According to DFT-r2SCAN, Ag2AlBO4 (space group I-4) (remark: doubtful) has a reciprocal of the direction-averaged inverse hole effective mass of 3.213 m0. At the DFT-PBEsol level, CdSn5TeS5 (space group Cm) (remark: doubtful: the gap is so narrow that the bands may be inverted) shows a reciprocal of the direction-averaged inverse hole effective mass of 0.180 m0. According to DFT-PBEsol, Ga₂SeS₄ (space group I4/m, #87) (remark: doubtful) has a reciprocal of the direction-averaged inverse hole effective mass of 2.725 m0. At the DFT-PBEsol level, Li6Ba4TaNbN8 (space group C2) shows a reciprocal of the direction-averaged inverse hole effective mass of 1.779 m0 and an E_mix (ref. Li₃Ba₂TaN₄ and Li₃Ba₂NbN₄, both C2/c) of 0.015 meV/atom. According to r2SCAN+D3(BJ), ordered Si₀.₅Ge₀.₅S₂ (space group P2₁, #4) has a reciprocal of the direction-averaged inverse hole effective mass of 1.558 m0, a Hill-averaged shear modulus G_H of 9.83 GPa, an E_Hill of 24.87 GPa, an E_mix (ref. SiS₂ and GeS₂, both P21/c) of 0.472 meV/atom and a ν (Hill average) of 0.265. According to SCAN, SnInI₃ (space group R3̄, #148) has a reciprocal of the direction-averaged inverse hole effective mass of 0.463 m0. According to DFT-r2SCAN, a two-dimensional structure of SnGeO₃ (space group R3̄, #148) (layer number N = 1) has a reciprocal of the direction-averaged inverse hole effective mass of 1.338 m0. According to DFT (LDA), ordered GeSe₀.₅Te₀.₅ (space group Pmc2₁, #26) has a reciprocal of the direction-averaged inverse hole effective mass of 0.423 m0. According to TASK, Bi2STeI2 (space group Pm) has a reciprocal of the direction-averaged inverse hole effective mass of 1.588 m0. According to DFT-PBEsol, AgK₂Fr₃P₂ (space group R3̄m, #166) has a reciprocal of the direction-averaged inverse hole effective mass of 1.003 m0, a Hill-averaged shear modulus G_H of 8.71 GPa, an E_Hill of 22.72 GPa, an elastic constant C11 of 32.23 GPa, an elastic constant C12 of 13.62 GPa and an elastic constant C13 of 9.99 GPa. According to DFT-r2SCAN, Al₃N₂As (space group Cmc2₁, #36) (remark: doubtful) has a reciprocal of the direction-averaged inverse hole effective mass of 0.996 m0. At the DFT-PBEsol level, Cd₂K₂F₂Br₃Cl (space group Pm, #6) (remark: doubtful) shows a reciprocal of the direction-averaged inverse hole effective mass of 0.978 m0. At the MS0 level, K₂SBrCl₅ (space group I4mm, #107) shows a reciprocal of the direction-averaged inverse hole effective mass of 1.733 m0 and an E_mix (ref. K₂SCl₆ and K₂SBr₆, both Fm3̄m) of 3.699 meV/atom. According to WC, Ga4AlSb5 (space group I-4) has a reciprocal of the direction-averaged inverse hole effective mass of 0.054 m0. At the DFT-r2SCAN level, SnZrHf₄N₈ (space group Amm2, #38) shows a reciprocal of the direction-averaged inverse hole effective mass of 0.585 m0. According to DFT-HSE06, NbTaYLaO₈ (space group C2, #5) has a reciprocal of the direction-averaged inverse hole effective mass of 1.680 m0 and an E_mix (ref. La₂TaNbO₈ and Y₂TaNbO₈, both C2) of 13.70 meV/atom.